Computed values

formula  space group  theory  energy of formation [eV per atom]
LaScSnO<sub>5</sub>  Pnma  r2SCAN+rVV10  -3.03